DFT results

When dilute-limit Sn incorporation in tetragonal Mn1 Pt1 (P4/mmm, #123) is calculated with r²SCAN (remark: it replaces Mn), the heat of solution at saturation is 1.14 eV and the change of volume is 8.2 Å³ per solute atom.
We ran r²SCAN on dilute-limit Y incorporation in tetragonal As1 Ta1 (I4$_{1}$md, #109) (remark: it replaces Ta) and found that its heat of solution at saturation is 2.26 eV and its change of volume is 11.4 Å³ per solute atom.
When a dilute Cu solute in Hf5Te4 (I4/m) is calculated with r²SCAN (remark: it replaces Hf), the heat of solution at saturation is 0.87 eV and the change of volume is -7.6 Å³ per solute atom.
When dilute-limit Rh incorporation in orthorhombic Al1 Hf2 Si2 (Immm, #71) is calculated with r²SCAN (remark: it replaces Al), the heat of solution at saturation is 0.33 eV and the change of volume is -1.7 Å³ per solute atom.
When dilute-limit Ga incorporation in tetragonal Ge3 Ni1 Sr1 (I4mm, #107) is calculated with r²SCAN (remark: it replaces Ge), the heat of solution at saturation is 0.18 eV and the change of volume is 0.2 Å³ per solute atom.
When a dilute Pt solute in W2C (Pbcn) is calculated with r²SCAN (remark: it replaces W), the heat of solution at saturation is 2.10 eV and the change of volume is 1.7 Å³ per solute atom.
We ran r²SCAN on dilute-limit Al incorporation in hexagonal Ag1 Mg1 Y1 (P$\bar{6}$2m, #189) (remark: it replaces Ag) and found that its heat of solution at saturation is 0.06 eV and its change of volume is 1.2 Å³ per solute atom.
When a dilute Cu solute in LuNi4B (P6/mmm) is calculated with r²SCAN (remark: it replaces Ni), the heat of solution at saturation is -0.33 eV and the change of volume is 1.3 Å³ per solute atom.
When dilute-limit Mn incorporation in cubic Cu4 Mg1 Y1 (F$\bar{4}$3m, #216) is calculated with r²SCAN (remark: it replaces Mg), the heat of solution at saturation is 0.16 eV, the change of volume is -3.1 Å³ per solute atom and the solute moment is 4.3 μB.
When dilute-limit Au incorporation in WC-type NbN (P$\bar{6}$m2, #187) is calculated with r²SCAN (remark: it replaces Nb), the heat of solution at saturation is 4.12 eV and the change of volume is 3.2 Å³ per solute atom.
We ran r²SCAN on dilute-limit Ga incorporation in tetragonal Cu1 Nb4 Si1 (P4/mcc, #124) (remark: it replaces Cu) and found that its heat of solution at saturation is -0.10 eV and its change of volume is 3.0 Å³ per solute atom.
When dilute-limit Si incorporation in cubic Ga1 N1 Sc3 (Pm$\bar{3}$m, #221) is calculated with r²SCAN (remark: it replaces Ga), the heat of solution at saturation is 0.33 eV and the change of volume is -2.5 Å³ per solute atom.